DFT results

When an Ag atom occupying a Zr lattice site (Ag_{Zr}) in monoclinic zirconia is calculated with DFT-r2SCAN (remark: the spin is unsure), the local moment on the Ag atom (charge -2, in its PAW sphere) is 0.47 μB.
We ran DFT-r2SCAN on an Ag atom occupying a Sc lattice site (Ag_{Sc}) in Al7ScN8 (space group Cm, #8) (alloy with an ordered atomic arrangement) (remark: the spin is unsure) and found that its local moment on the Ag atom (charge +1, in its PAW sphere) is 0.57 μB and its local moment on the Ag atom (charge 0, in its PAW sphere) is 0.46 μB.